{"formula": "rhombohedral CdSc₂O₄", "sg": "R3m", "case": "with the lattice vectors of Sc₂ZnO₄", "xc": "GGA-PBEsol", "remark": "without LO-TO splitting", "highest optical phonon frequency at Γ [cm^-1]": 699}
{"formula": "CdHgZn2Te4", "sg": "Cm", "case": "+1% uniaxial strain along [100]", "xc": "TASK", "calculated band gap [eV]": 1.28}
{"formula": "tetragonal LiNaRb₂Te₂", "sg": "P-4m2", "xc": "evGW@r2SCAN", "calculated smallest valence-to-conduction band gap at the same k-point [eV]": 4.373}
{"formula": "MgCdZnS3", "sg": "R3m", "case": "+2% uniaxial strain along [11-20]", "xc": "GGA-PBEsol", "ε(0)": 8.7}
{"formula": "cubic MgAgAuY", "sg": "F-43m", "xc": "WC", "calculated band gap [eV]": 0.00}
{"formula": "CaSn2O5", "sg": "Cmcm", "xc": "r²SCAN", "calculated smallest valence-to-conduction band gap at the same k-point [eV]": 2.333}
{"formula": "monoclinic As₂Sb₂SeSTe₄", "sg": "P2/m", "xc": "HSE06+D3(BJ)", "remark": "without LO-TO splitting", "highest optical phonon frequency at Γ [cm^-1]": 227}
{"formula": "orthorhombic Sn₂Si₂CGe₃", "sg": "Amm2", "xc": "HSE06", "density of electronic states g(E) within roughly 0.2 eV on either side of the Fermi level [states/eV per atom]": 0.068, "G_VRH [GPa]": 44.79, "Hill-averaged Young's modulus [GPa]": 112.8, "ν_VRH": 0.260, "empirical Vickers hardness estimate [GPa]": 6.764, "polycrystalline P-wave velocity [km/s]": 5.221}
{"formula": "PtS", "sg": "P42/mmc", "case": "-4.5% biaxial strain in the (100) plane", "xc": "MS-PBEl", "energy difference ΔE with respect to the unstrained lattice [meV atom⁻¹]": 82.04, "average in-plane normal stress (+ tensile, − compressive) [GPa]": -16.62}
{"formula": "tetragonal Mn₃Nb₂Hf", "sg": "P4/mmm", "xc": "r²SCAN", "mean atomic volume [Å³/atom]": 14.6}
{"formula": "trigonal W₂PtCoP₄", "sg": "P-3m1", "case": "with the lattice vectors of CoNiW₂P₄", "xc": "r²SCAN", "mean distance to the closest neighbouring atom [Å]": 2.333, "average distance from the Pt site to its 6 nearest neighbors [Å]": 2.406}
{"formula": "monoclinic CrY₂N₃", "sg": "C2/m", "xc": "GGA-PBEsol", "formation enthalpy [eV per atom]": -1.19}
{"formula": "Ca2CdBr6", "sg": "C2/m", "xc": "DD-RSH-CAM", "calculated band gap [eV]": 5.88}
{"formula": "1T-HfS2", "sg": "P-3m1", "xc": "r2SCAN+D3(BJ)", "mean atomic volume [Å³/atom]": 22.4}
{"formula": "monoclinic HgCu₂SiSTe₂Se", "sg": "Cm", "case": "sheared by +3.6% between the [001] and [010] axes", "xc": "WC", "energy difference ΔE with respect to the unstrained lattice [meV atom⁻¹]": 2.280, "shearing stress [GPa]": 0.827}
{"formula": "CsNa2Sb", "sg": "Fm-3m", "xc": "SCAN", "formation enthalpy [eV per atom]": -0.45}